Calculated properties

Formula & System & Theory & Remark & Result \\
\hline
CH$_2$N(ads) → HCN(ads) + H(ads) on the Mo(321) surface & - & harmonic transition-state theory on r2SCAN+rVV10//rev-vdW-DF2 & the same calculation in rev-vdW-DF2 missed its lab check on barriers & log10(k$_f$/s⁻¹) at 200 °C 7.2; log10(k$_f$/s⁻¹) at 300 °C 8.3; log10(k$_f$/s⁻¹) at 400 °C 9.1; 300 °C reverse rate constant per site at unit coverages, log10(k/s⁻¹) 2.9 \\
reaction Ru(CH2CHCHCH2)(PhEt)* + O* → Ru(CH2CHCHCH)(PhEt)* + OH* on Ru(0001) & PhEt: ethylbenzene & harmonic transition-state theory on RPBE//rev-vdW-DF2 & - & log10(k$_f$/s⁻¹) at 200 °C, per site at unit coverages -5.1; log10(k$_f$/s⁻¹) at 300 °C, per site at unit coverages -2.0; log10(k$_f$/s⁻¹) at 400 °C, per site at unit coverages 0.2; 300 °C reverse rate constant per site at unit coverages, log10(k/s⁻¹) -6.6 \\